First-principles data

HfLu2O4S in R-3m | PBE | density: 9.35 g/cc | formation energy with respect to competing phases: 51 meV per atom | cohesion energy: 6.98 eV atom⁻¹
NiFe3O5F in P21/c | r2SCAN+U | density: 5.27 g/cc | formation energy with respect to competing phases: 29 meV per atom
LiCu3Se3 in C2/m | r2SCAN+rVV10 | density: 5.79 g/cc | formation energy with respect to competing phases: 11 meV per atom | cohesion energy: 3.59 eV atom⁻¹ | Fermi-level density of states: 0.45 per eV per atom
HfAsH in P6_3/mmc | PBE | density: 10.22 g/cc | cohesion energy: 4.61 eV atom⁻¹